{"compound": "HfNiSi2", "space_group": "Pmn2_1", "method": "DFT (PBE)", "electronic density of states near the Fermi level (within about 0.2 eV) [states/eV per atom]": 0.294}
{"compound": "gamma-CuTi-type TiAg", "method": "TPSS", "electronic density of states near the Fermi level (within about 0.2 eV) [states/eV per atom]": 0.459, "mean Fermi velocity ⟨v_F⟩ [10⁵ m/s]": 4.012}